DFT results

Crystal	Case	Theory	Remark	Result
the 180° domain wall on (100) in polar orthorhombic (Pca21) Hf0.5Zr0.5O2	with the tetragonal pattern kept and the polar layers in register, cations ordered in planes that alternate along c, at -2% biaxial strain across the polar axis	r2SCAN+rVV10	not checked against measurements	calculated bandgap (of a single domain, on the supercell's k-mesh) 4.53 eV; calculated bandgap (with the walls, on the supercell's k-mesh) 4.19 eV; valence-band offset relative to a single domain 0.17 eV; conduction-band edge shift relative to a single domain -0.16 eV
rock salt Al0.75Sc0.25N with Ti on 12.5% of the cation sites and compensating vacancies on 4.17% of the cation sites	stress-free, one quasi-random Al28Sc12Ti6N48 cell	HSE06 on r2SCAN+rVV10 geometries	this method missed its lab check	calculated bandgap (counting any defect levels) 1.42 eV
monoclinic (P21/c) ZrO2 with Gd on 3.12% of the cation sites, Ga on 3.12% of the cation sites and compensating vacancies on 1.56% of the O sites	stress-free, one quasi-random Zr30GdGaO63 cell	HSE06	not checked against measurements; 4f levels left out	calculated bandgap (counting any defect levels) 5.32 eV
polar orthorhombic (Pca21) HfO2 with In on 6.25% of the cation sites and compensating vacancies on 1.56% of the O sites	stress-free, one quasi-random Hf30In2O63 cell	HSE06	not checked against measurements	calculated bandgap (counting any defect levels) 5.13 eV
Hf0.5Zr0.5O2 in the polar orthorhombic Pca2_1 structure with La replacing 6.25% and Si replacing 3.12% of the cations, charge-balanced by vacancies on 1.56% of the O sites	zero external stress, random alloy modelled by one Zr15Hf14La2SiO63 SQS	HSE06	not checked against measurements	calculated bandgap (counting any defect levels) 5.49 eV
vacancy-compensated Ba-doped Pca2₁ HfO2, Ba on 3.12% of cation sites and vacancies on 1.56% of O sites	(001)-oriented film at 0% biaxial strain, single Hf31BaO63 special quasirandom structure	HSE06 on r2SCAN+rVV10 geometries	not checked against measurements	calculated bandgap (counting any defect levels) 5.58 eV
zinc blende ZnO doped with 4.17% Cd on the cation sites	zero external stress, random alloy modelled by one Zn46Cd2O48 SQS	LDA	the same calculation in HSE06 missed its lab check	calculated bandgap (counting any defect levels) 0.62 eV
vacancy-compensated N-doped ZrO2 (monoclinic, P21/c) with 3.12% N on anion sites and 1.56% vacancies on O sites	sharing the in-plane lattice of the polar phase's (001) film at -2% biaxial strain, in the orientation where its own energy is lowest, Zr32O61N2 computational cell	LDA	not checked against measurements	calculated bandgap (counting any defect levels) 3.31 eV
Al0.67Sc0.33N with 8.33% cation-site Y doping in the layered-hexagonal (h-BN-type) phase, layers held planar	in-plane lattice fixed to that of wurtzite (0001) at +1% biaxial strain, one Al28Sc16Y4N48 special quasirandom structure	HSE06 on r2SCAN+rVV10 geometries	this method missed its lab check	calculated bandgap (counting any defect levels) 2.19 eV
P6_3mc AlN	(0001)-oriented film, +3% biaxial strain	PBEsol	the same calculation in HSE06 missed its lab check	calculated bandgap 3.51 eV
layered hexagonal (held flat) Al0.83Sc0.17N with Gd on 16.7% of the cation sites	stress-free, one quasi-random Al32Sc8Gd8N48 cell	PBEsol	the same calculation in HSE06 missed its lab check; 4f levels left out	calculated bandgap (counting any defect levels) 1.30 eV
rutile TiO2 supercell (8 formula units) with 1 Al substituting for Ti and 1 F for O	most stable configuration found, (110)-oriented film coherently strained on RuO2, Cm symmetry	LDA	not checked against measurements	calculated bandgap 2.09 eV
ML GeSe (structure type: SnS)	biaxial strain of -2%, optimized from a polar starting geometry	HSE06 on r2SCAN+rVV10 geometries	not checked against measurements	calculated bandgap 1.49 eV
180° domain wall on the (11-20) plane in wurtzite GaN	armchair boundary between domains of opposite polarity	r2SCAN+rVV10	not checked against measurements; small changes of the gap are unreliable	calculated bandgap (of a single domain, on the supercell's k-mesh) 2.37 eV; calculated bandgap (with the walls, on the supercell's k-mesh) 2.38 eV; valence-band offset relative to a single domain 0.03 eV; conduction-band edge shift relative to a single domain 0.04 eV
polar orthorhombic (Pca21) ZrO2 with Y on 6.25% of the cation sites and compensating vacancies on 1.56% of the O sites	(001) film at +3% biaxial strain, one quasi-random Zr30Y2O63 cell, uniform polarization reversal with oxygen crossing the cation planes, through Pbcm	HSE06 on r2SCAN+rVV10 geometries	-	calculated bandgap (at the transition state) 4.31 eV
α-PbO2-type TiO2 with 2 Sr for Ti and 2 O vacancies in 8 formula units	lowest arrangement found, stress-free, space group P1	HSE06 on r2SCAN+rVV10 geometries	not checked against measurements; the α-PbO2-type cell is probably only metastable; the α-PbO2-type cell is partly reconstructed; the α-PbO2-type cell's phonons weren't tested	calculated bandgap 4.40 eV
m-phase Hf0.5Zr0.5O2 (P21/c) with a germanium content of 3.12% of all cations	zero external stress, random alloy modelled by one Zr16Hf15GeO64 SQS	HSE06 on r2SCAN+rVV10 geometries	not checked against measurements	calculated bandgap (counting any defect levels) 5.21 eV
wurtzite-structure GaN containing 8.33 at.% magnesium and 8.33 at.% titanium relative to total cations	0 GPa, one Ga40Mg4Ti4N48 quasirandom supercell, lowest of the unconstrained ferroelectric switching paths found, 48 formula units	HSE06 on r2SCAN+rVV10 geometries	-	calculated bandgap (at the transition state) 2.98 eV
polar orthorhombic (Pca21) ZrO2 with Ce on 12.5% of the cation sites	(111) film at -2% biaxial strain, one quasi-random Zr28Ce4O64 cell	r2SCAN+rVV10	not checked against measurements	calculated bandgap (counting any defect levels) 2.38 eV
wurtzite Al0.75Sc0.25N with 8.33% La on the cation sublattice	(0001)-oriented film at -1% biaxial strain, single Al32Sc12La4N48 special quasirandom structure	HSE06 on r2SCAN+rVV10 geometries	this method missed its lab check	calculated bandgap (counting any defect levels) 3.82 eV
polar orthorhombic (Pca21) Hf0.5Zr0.5O2 with Sc on 6.25% of the cation sites and Ta on 6.25% of the cation sites	stress-free, one quasi-random Hf14Zr14Sc2Ta2O64 cell	PBEsol	not checked against measurements	calculated bandgap (counting any defect levels) 3.70 eV
polar orthorhombic (Pca21) HfO2	(101) film at -1% biaxial strain	PBEsol	not checked against measurements	calculated bandgap 4.38 eV
Y,Nb co-doped antipolar orthorhombic Pbca ZrO2 with 6.25% Y and 6.25% Nb on the cation sites	coherent with the (001) plane of the polar phase at 0% biaxial strain, in its own most stable orientation, one SQS supercell (Zr28Y2Nb2O64)	PBEsol	not checked against measurements	calculated bandgap (counting any defect levels) 3.19 eV
perovskite-phase SrSnO3	epitaxial (001) film, in-plane biaxial strain of +2%, orthorhombic Pnma	HSE06 on r2SCAN+rVV10 geometries	not checked against measurements	calculated bandgap 3.35 eV